Simulation summary

| Compound | System | Functional | Remark | Length of the shortest titanium–nitrogen bond [Å] | Maximum Ti–N bond length [Å] | Length of the Ti-I bond to the adsorbed species [Å] |
|---|---|---|---|---|---|---|
| clean (100)-oriented TiN surface | surface Ti atom (bonded to 5 N, and to I of the adsorbate; level with the adsorbate-free surface's top heavy atom; one of 2 alike) beside intact adsorbed SiH2I2, coverage 0.86 per nm² | r²SCAN+rVV10 | partly dissociated, with a bond stretched by over 18% | 2.11 | 2.13 | 2.85 |